An O-on-S substitution (OS) in BaAl2S2Se2 (space group Cccm, no. 66) (substituted fraction x = 1/8) was studied in SevenNet-0 (machine-learned potential), where its energy of substitution equals -1.9 eV.
Within DFT-r2SCAN, a neutral F vacancy in NaSrRhF6 (space group P312) (27-atom cell, from the pure elements) is found to have a defect formation enthalpy ΔHf of 4.5 eV.
A Zr-on-In substitution (ZrIn) in D019 Ti3In (25% Zr substitution) was studied in vdW-DF-cx, where its density of states within about 0.4 eV of the Fermi energy equals 1.242 states/eV per atom.
Within vdW-DF, Co substituting for Pd (4-fold site) in BaPd2P2 (space group Cmme) (1 in 12) (remark: doubtful: it includes the strain energy of another functional's geometry) is found to have an energy of substitution of 0.5 eV.
An Au-on-Ag substitution (AuAg) in IrAg2Zn8 (space group Immm, no. 71) (substituted fraction x = 1/8) was studied in mBEEF, where its density of states within about 0.4 eV of the Fermi energy equals 0.254 states/eV per atom.
A (010) film of FeCo5 (about 10 Å thick) was studied in vdW-DF2, where its net spin moment equals 1.8 Bohr magnetons per atom.
La2IrAg (space group R-3m, no. 166) was studied in BEEF-vdW (remark: doubtful), where its density of states within about 0.2 eV of the Fermi energy equals 0.422 states/eV per atom.
A neutral Zn-on-Ti antisite (site 3 of 3) in Ti5Ru4Zn (space group P4/mmm) (40-atom cell, from the pure elements) was studied in DFT-HSE06 (remark: doubtful: it includes the strain energy of another functional's geometry), where its defect formation enthalpy ΔHf equals 1.0 eV.
Within DFT-r2SCAN, a neutral vacancy on the Sb sublattice (VSb) (site 5 of 8) in InGa3Sb4 (space group R3m, no. 160) (48 atoms per supercell, pure elements as reference) (remark: doubtful) is found to have a defect formation enthalpy ΔHf of 2.1 eV.
Within DFT-PBEsol, Hf2CoCuGe2 (space group P3m1) is found to have a compression modulus of 160 GPa.
Within HSEsol, Au3In4 (space group I-43d) (remark: doubtful) is found to have a density of states within about 0.4 eV of the Fermi energy of 0.248 states/eV per atom.
Within DFT (LDA), a Fe-on-Ni substitution (FeNi) in Ti3Ni2Si4 (space group C2/m, no. 12) (substituted fraction x = 1/8) is found to have a density of states within about 0.4 eV of the Fermi energy of 0.587 states/eV per atom.
Within r²SCAN+D3(BJ)-ATM, a neutral B interstitial in Hf5Ta2C7 (space group P-1) (28-atom cell, from the pure elements) (remark: doubtful: it includes the strain energy of another functional's geometry) is found to have a defect formation enthalpy ΔHf of 3.8 eV.
Within DFT-r2SCAN, the (110) surface of BaSrTe2 (space group P4/mmm) (17.0 Å film) is found to have an ionization potential (IP) of 4.5 eV.
Within DFT-r2SCAN, a Mo-on-Ta substitution (MoTa) (site 1 of 2) in YLuTa2O8 (space group C2, no. 5) (substituted fraction x = 1/4) is found to have a total magnetic moment per cell of 1 Bohr magnetons and a largest atomic spin magnetic moment of 0.800 Bohr magnetons.
A Pb-on-Zr substitution (PbZr) (14-fold site) in Zr3AlN (space group Cmcm, no. 63) (16.7% Pb substitution) was studied in DFT-HSE06, where its density of states within about 0.4 eV of the Fermi energy equals 0.415 states/eV per atom.